Simulation summary

clean (001) surface of C54-TiSi2, reaction Hf(NMe2)4 → C8H23HfN4* + H* (by C-H scission; Hf(NMe2)4 = tetrakis(dimethylamido)hafnium) at a full inhibitor layer of aniline (bound by aniline → C6H6N* + H*; 4.5 per nm²), less one molecule per cell,, 10 Pa gas pressure, 1.57 nm² cell
functional: transition-state theory on rev-vdW-DF2//r2SCAN+rVV10
remark: not checked against measurements; assumes that the H is carried off; other bonds change too; the inhibitors move aside, over an unknown barrier; the slab has a lower form; with estimated vibrations
log10 of the net rate per site in s⁻¹, ignoring competing reactions (150 °C): -20.9
log10 of the net rate per site in s⁻¹, ignoring competing reactions (250 °C): -18.3
log10 of the net rate per site in s⁻¹, ignoring competing reactions (350 °C): -16.5

bare W(110), reaction [C4H9S]* + HfCp(OMe)3 → OMe* + [C4H9S]Hf(C5H5)(OMe)2 (HfCp(OMe)3 = (cyclopentadienyl)trimethoxohafnium) at a full inhibitor layer of butanethiol (bound by BuSH → C4H9S* + ½ H2; 6.1 per nm²), 1.48 nm² cell, gas at 10 Pa
functional: transition-state theory on optB88-vdW//r2SCAN+rVV10
remark: not checked against measurements; an inhibitor lifts off the surface, over an unknown barrier; from a constrained structure, not a true saddle; with estimated vibrations
log10 of the rate constant of the reaction from the adsorbed state in s⁻¹ (250 °C): -57.8

wurtzite-phase ZnO(0001) hydroxylated to a coverage of 5.6 bridge-bonded OH per nm², reaction Ru(dmbd)(CO)3 → RuC9H10O3* (in which the surface's O-H bond parts; Ru(dmbd)(CO)3 = tricarbonyl(2,3-dimethylbutadiene)ruthenium), 10 Pa gas pressure, 1.08 nm² cell
functional: transition-state theory on rev-vdW-DF2//r2SCAN+rVV10
remark: this method missed its lab check on sticking probabilities; a lower, reacted state exists; the polar slab has an unscreened field
Arrhenius activation energy of the reaction from the adsorbed state (250 °C): 0.54 eV
log10 of the rate constant of the reaction from the adsorbed state in s⁻¹ (250 °C): 6.5
log10 of the reverse rate constant in s⁻¹ (250 °C): 6.0
log10 of the forward rate per site in s⁻¹, ignoring the reverse reaction (250 °C): -2.4

β-Si3N4(0001) with 6.0 OH and 6.0 NH per nm², carrying the product of Ru(chd)(CO)3 → Ru(chd)(CO)2* + CO, reaction Ru(chd)(CO)2* + H2 → RuH(CO)2(chd·H)* (and then RuC8H10O2 leaves to the gas), A = 1.50 nm² per cell
functional: optB88-vdW//r2SCAN+rVV10
remark: not checked against measurements; a higher saddle may lie on the way; a lower path may exist; an unconfirmed saddle; the adsorbed and transition states count from slightly different forms of the surface; the reference surface relaxed to a lower form; the saddle may be that of another motion; the slab has a lower form
activation barrier (from the adsorbed state): 0.88 eV
largest barrier from a minimum on the path itself: 0.89 eV

amorphous HfO2 film surface with an areal OH density of 6.7/nm², reaction O-H* + SiH3(nBu) → O-SiH2(nBu)* + H2 (SiH3(nBu) = butylsilane), 10 Pa gas pressure, 1.19 nm² cell
functional: transition-state theory on rev-vdW-DF2//r2SCAN+rVV10
remark: this method missed its lab check on sticking probabilities; a lower path may exist; one patch of a glass that a learned potential made
log10 of the net rate per site in s⁻¹, ignoring competing reactions (150 °C): -8.0
log10 of the net rate per site in s⁻¹, ignoring competing reactions (250 °C): -6.9
log10 of the net rate per site in s⁻¹, ignoring competing reactions (350 °C): -6.2
log10 of the net rate per site in s⁻¹, ignoring competing reactions (450 °C): -5.6

amorphous WO3 with 4.1 OH/nm² (native-oxide model for W) after O-H* + MoOF4 → O-MoOF3* + HF, reaction MoOF3* + H2 → MoHF3(OH)*, 10 Pa gas pressure, 1.46 nm² cell
functional: transition-state theory on r2SCAN+rVV10
remark: not checked against measurements; from a constrained structure, not a true saddle; one patch of a glass that a learned potential made; the precursor's own reaction is doubtful; with estimated vibrations
log10 of the prefactor of the reaction from the adsorbed state in s⁻¹ (250 °C): 10.1
log10 of the rate constant of the reaction from the adsorbed state in s⁻¹ (250 °C): -8.5

clean Ru(0001) surface, reaction [C4H9S]* + Si(OH)(OtBu)3 → OH* + [C4H9S]Si(OtBu)3 (Si(OH)(OtBu)3 = tris(tert-butoxy)(hydroxy)silane) at a full inhibitor layer of butanethiol (bound by BuSH → C4H9S* + ½ H2; 5.7 per nm²), less one molecule per cell,, 10 Pa gas pressure, 1.57 nm² cell
functional: transition-state theory on r2SCAN+rVV10
remark: not checked against measurements; a surface atom is drawn up, over an unknown barrier; an inhibitor lifts off the surface, over an unknown barrier; from a constrained structure, not a true saddle; the final products' energy is unknown; with estimated vibrations
log10 of the net rate per site in s⁻¹, ignoring competing reactions (150 °C): -81.0
log10 of the net rate per site in s⁻¹, ignoring competing reactions (250 °C): -66.0
log10 of the net rate per site in s⁻¹, ignoring competing reactions (350 °C): -55.7

clean a-Al2O3 surface, bis(ethylbenzene)molybdenum adsorbed, A = 1.11 nm² per cell
functional: transition-state theory on HSE06-D3(BJ)//r2SCAN+rVV10
remark: not checked against measurements; crowded by its periodic images; includes a rearrangement of the surface; one patch of a glass that a learned potential made
Arrhenius activation energy of molecular desorption (250 °C): 1.74 eV
log10 of the rate constant of molecular desorption in s⁻¹ (150 °C): -1.7
log10 of the rate constant of molecular desorption in s⁻¹ (250 °C): 2.3
log10 of the rate constant of molecular desorption in s⁻¹ (350 °C): 5.0
log10 of the rate constant of molecular desorption in s⁻¹ (450 °C): 6.9

hydroxylated rutile SnO2(110), with 4.7 terminal OH and 4.7 bridging OH per nm², reaction Ru(dmbd)(CO)3 → Ru(dmbd)(CO)2* + CO (Ru(dmbd)(CO)3 = tricarbonyl(2,3-dimethylbutadiene)ruthenium), 10 Pa gas pressure, 1.29 nm² cell
functional: transition-state theory on rev-vdW-DF2//r2SCAN+rVV10
remark: this method missed its lab check on sticking probabilities; sensitive to the slab's thickness
Arrhenius activation energy of the reaction from the adsorbed state (250 °C): 1.28 eV
log10 of the rate constant of the reaction from the adsorbed state in s⁻¹ (250 °C): 0.8
log10 of the reverse rate constant in s⁻¹ (250 °C): 13.0
log10 of the reaction probability per collision (250 °C): -12.9

methylated a-SiO2 slab modeling SiOCH, bearing 2.8 Si-CH3 groups and 1.4 OH groups per nm², reaction O-[C3H9Si]* + AlHMe2 → O-AlHMe* + [C3H9Si]Me (AlHMe2 = hydridodimethylaluminium) at a full inhibitor layer of (dimethylamino)trimethylsilane (bound by SiMe3(NMe2) + H* → SiC3H9* + C2H7N; 0.7 per nm²), A = 1.45 nm² per cell
functional: HSE06-D3(BJ)//r2SCAN+rVV10
remark: not checked against measurements; one patch of a glass that a learned potential made; the slab may have a lower form
transition-state energy (relative to the separated reactants): 0.52 eV
activation barrier (from the adsorbed state): 1.41 eV
reaction energy (from the separated reactants to the adsorbed products): -0.79 eV
reaction energy (from the separated reactants to the separated products): -0.32 eV

bare W-terminated (0001) WC, MoO2Cl2 adsorbed on a full inhibitor layer of (dimethylamino)trimethylsilane (bound by SiMe3(NMe2) → SiC4H12N* + CH3*; 1.1 per nm²), A = 0.88 nm² per cell
functional: transition-state theory on rev-vdW-DF2//r2SCAN+rVV10
remark: not checked against measurements; with estimated vibrations
Arrhenius activation energy of molecular desorption (400 °C): 3.39 eV
log10 of the rate constant of molecular desorption in s⁻¹ (250 °C): -14.3
log10 of the rate constant of molecular desorption in s⁻¹ (400 °C): -7.0
log10 of the rate constant of molecular desorption in s⁻¹ (550 °C): -2.4

wurtzite CoO(0001) with 5.7 bridging OH per nm² (a model of native cobalt oxide), tetrakis(dimethylamido)hafnium adsorbed on a full inhibitor layer of butylphosphonic acid (bound by BuPO3H2 → PC4H10O3* + H*; 2.8 per nm²), less one molecule per cell,, 10 Pa gas pressure, 1.40 nm² cell
functional: transition-state theory on rev-vdW-DF2//r2SCAN+rVV10
remark: not checked against measurements; this method nearly closes the oxide's gap; with estimated vibrations
log10 of the equilibrium fractional coverage by the intact molecule, ignoring reactions (250 °C): -8.9

H–Si(110) (every top-layer Si singly H-terminated), reaction Mo(CO)6 → Mo(CO)5* + CO, 10 Pa gas pressure, 1.25 nm² cell
functional: transition-state theory on rev-vdW-DF2//r2SCAN+rVV10
remark: this method missed its lab check on sticking probabilities
Arrhenius activation energy of the reaction from the adsorbed state (250 °C): 1.49 eV
log10 of the rate constant of the reaction from the adsorbed state in s⁻¹ (250 °C): -1.2
log10 of the reverse rate constant in s⁻¹ (250 °C): 5.2
log10 of the reaction probability per collision (250 °C): -15.8

(111) face of TiN with a complete fluorine adlayer in the bulk-continuation nitrogen sites, (cyclopentadienyl)tris(dimethylamido)hafnium adsorbed, A = 0.93 nm² per cell
functional: r2SCAN+rVV10
change in the cell's dipole moment on adsorption (positive if its positive end points outward): 0.04 e Å
change in work function on adsorption: -0.07 eV
zero-point correction to the adsorption energy: 0.03 eV
harmonic entropy of adsorption (250 °C, 1 bar): -210 J/(mol K)

hydroxylated hexagonal La2O3(0001), with 10.0 OH per nm², reaction [C6H6N]* + MoO2Cl2 → Cl* + [C6H6N]MoO2Cl at a full inhibitor layer of aniline (bound by aniline + OH* → C6H6N* + H2O; 3.3 per nm²), less one molecule per cell,, 1.20 nm² cell
functional: r2SCAN+rVV10
remark: not checked against measurements; from a constrained structure, not a true saddle; the products lie above the transition state; the slab has a lower form; the surface has many forms, and lower ones may exist
transition-state energy (relative to the separated reactants): -1.37 eV

clean Co(0001) surface, dicarbonyl(cyclopentadienyl)cobalt adsorbed, A = 0.84 nm² per cell
functional: transition-state theory on rev-vdW-DF2//r2SCAN+rVV10
remark: this method missed its lab check on desorption
Arrhenius activation energy of molecular desorption (250 °C): 2.51 eV
log10 of the rate constant of molecular desorption in s⁻¹ (150 °C): -11.1
log10 of the rate constant of molecular desorption in s⁻¹ (250 °C): -5.3
log10 of the rate constant of molecular desorption in s⁻¹ (350 °C): -1.5
log10 of the rate constant of molecular desorption in s⁻¹ (450 °C): 1.3